DFT results

Within ωB97X-D3(BJ), gaseous Cu(acac)(thf)⁻ (doublet, in loosely held pieces, anion of: (acetylacetonato)(tetrahydrofuran)copper) (remark: the ion is at best metastable) is found to have a shortest Cu–O interatomic distance of 2.126 Å.